1. O vacancy near the interface of HfO₂ on SiO₂ on Si(001), 0.8 Å inside a-SiO₂, from interface 3, the second interface of SiO₂ with HfO₂, site with 2 Hf + 1 Si neighbours: DFT-r2SCAN (remark: one site in one model; the defect moves or rebonds away from this site; not converged with the cell's size; the same calculation in HSE06 missed its lab check) effective correlation energy U (charge +1) -1.32 eV
2. crystalline SiO₂ in the α-cristobalite form, (101) face, with 4.9 F atoms/nm², etch step (*O)2SiF2 + F(g) → (*O)SiF3 + *O• (F• breaking the Si-O back bond, from the Si side; once the site has reacted with 1 HF), 1.63 nm² surface cell: transition-state theory on HSE06-D3(BJ)//r2SCAN+rVV10 (remark: this method missed its lab check on barriers; a barrierless path may exist; semilocal DFT tends to lower or remove radicals' barriers) log10 of the rate constant of crossing the barrier in s⁻¹ (from the adsorbed state, 25 °C) 10.1
3. Cl on O's site in amorphous In-Ga oxide (In:Ga = 1:1), at an O site originally bonded to Ga at 1.83 Å, In at 2.09 Å, In at 2.10 Å, Fermi level at the conduction band minimum, against ½Cl2 and ½O2: HSE06 (relaxed in HSE06) (remark: a learned potential made the glass; not checked against measurements; one site in one model; includes a lasting rearrangement of the glass) formation energy (charge +1) 1.47 eV
4. amorphous In-Ga oxide (In:Ga = 1:2), O atom (bonded to 3 In; 3.09 Å from the defect) at an O vacancy holding two H (charge +2; as one H on metal and a hydroxyl; the missing O was bonded to 1 In and 2 Ga; nearest metals Ga at 1.9 Å, In at 2.2 Å, Ga at 2.5 Å, Ga at 2.8 Å and Ga at 3.6 Å): LAK on r2SCAN geometries (remark: such values missed their lab check; a learned potential made the glass) quadrupole coupling C_Q of ¹⁷O 4.55 MHz
5. graphene under 1.5% of biaxial tension: DFT-PBEsol work function 4.44 eV
6. hydroxylated (1̄11) facet of m-HfO₂ bearing 2.3 terminal and 2.3 bridging OH groups plus 2.3 adsorbed H₂O per nm², O atom (bonded to C; accepting an H bond from O; one of 5 alike) of intact adsorbed Mo(CO)6, adsorbed at an areal density of 0.76/nm²: r2SCAN on r2SCAN+rVV10 geometries Bader charge of O (ground state) -1.15 e, Bader charge of O (with the core hole, counting its charge) -0.69 e, adsorbate's gain of Bader electrons with the core hole (which overstates the charge transfer) 0.06, range of the initial-state O 1s shifts over the like atoms (highest less lowest) 0.10 eV
7. M-phase (P21/c) ZrO₂ (1̄11) film with 6 layers of metal ions and vacuum on both sides, Sr-doped in the first subsurface cation layer, 1 Sr on Zr sites and 1 oxygen vacancy per 44 Å², unpassivated: r2SCAN+rVV10 (remark: not checked against measurements; includes a move of the O vacancy to the surface) shortest distance from Sr to O vacancy 4.99 Å
8. a single Co adatom on Cu(100) under 3% of biaxial compression: r2SCAN+rVV10 (remark: not checked against measurements) hopping diffusion barrier in the easiest direction 0.559 eV, barrier for exchange with a surface atom 1.168 eV
9. bare (111)-oriented palladium surface, C atom (in CO; bonded to O, and to 3 Pd of the surface) of reacted Mo(CO)6 (split into C5MoO5 (on Pd) and CO (on Pd)), adsorbed at an areal density of 0.95/nm²: r2SCAN on r2SCAN+rVV10 geometries (remark: other products may be lower) Bader charge of C (ground state) 0.90 e, Bader charge of C (with the core hole, counting its charge) 0.19 e, adsorbate's gain of Bader electrons with the core hole (which overstates the charge transfer) 1.16
10. amorphous Ta₄N with one Ta atom replaced by Y, arithmetic mean over sites: DFT-r2SCAN (remark: a learned potential made the glass) Bader charge of Y 1.30 e, Bader volume of Y 13.9 Å³, magnetic moment of Y 0 μB, distance from Y to its nearest atom 2.29 Å
11. beta-Si3N4 (P63/m), Mg on Si's site next to interstitial H, in its lowest form at each charge: DD-r2SCAN (remark: not checked against measurements) lowest principal value of the elastic dipole (positive if it expands the crystal) (charge -1, Fermi level at the valence band top) 12.5 eV, middle principal value of the elastic dipole (positive if it expands the crystal) (charge -1, Fermi level at the valence band top) 19.7 eV, highest principal value of the elastic dipole (positive if it expands the crystal) (charge -1, Fermi level at the valence band top) 21.8 eV
12. a-InZnO (In:Zn = 1:1), O atom (bonded to 4 Zn; 3.97 Å from the defect) at an O vacancy with one H 2.3 Å away (charge -1; as H on metal; the missing O was bonded to 1 In and 3 Zn; the metals nearest to the vacant site are In at 1.5 Å, Zn at 1.7 Å, Zn at 1.9 Å, Zn at 2.4 Å and Zn at 3.4 Å): LAK on r2SCAN geometries (remark: such values missed their lab check; a learned potential made the glass; it may ionize in a larger cell; metals trap two of the electrons, and in HSE06 such forms are almost never as stable as charge +1) quadrupole coupling C_Q of ¹⁷O 2.02 MHz
13. an extra Mg atom in amorphous Ti35Al15N50, relaxed from the largest voids, mean over sites: RPBE on r2SCAN geometries (remark: not checked against measurements; a learned potential made the glass; an estimate, as the glass settled further at some sites) solution energy (against bulk Mg) 0.19 eV
14. LaF3(0001), ligand transfer F* + BBr3 → Br* + BFBr2, which hands Br to a top La atom (originally bonded to 9 F), 1.33 nm² cell: transition-state theory on rev-vdW-DF2//r2SCAN+rVV10 (remark: r2SCAN+rVV10 missed its lab check on barriers; a lower path may exist) log10 of the rate constant of crossing the barrier in s⁻¹ (from the adsorbed state, 150 °C) 5.7, log10 of the rate constant of crossing the barrier in s⁻¹ (from the adsorbed state, 250 °C) 7.1, log10 of the rate constant of crossing the barrier in s⁻¹ (from the adsorbed state, 350 °C) 8.1
15. Mn substitutionals on Ti sites at the (101) TB in C54 TiSi₂, areal solute density 1.24 atoms/nm², lattice parameters ordered a < b < c: DFT-PBEsol (remark: the functionals differ on the solute's moment) magnetic moment of the Mn solute 0.00 μB
16. diamond cubic Si (Fd-3m), Sn on Si's site next to interstitial C, net spin 0 μB at charge 0 and 1 μB at charge -1: DFT-r2SCAN (remark: such values missed their lab check) relaxation energy (charge 0, from the geometry of charge -1) 0.09 eV, Huang Rhys factor (charge 0, from the geometry of charge -1) 3.9, effective phonon energy (charge 0, along the 0/-1 configuration coordinate) 22 meV, relaxation energy (charge -1, from the geometry of charge 0) 0.07 eV, Huang Rhys factor (charge -1, from the geometry of charge 0) 3.5, effective phonon energy (charge -1, along the 0/-1 configuration coordinate) 19 meV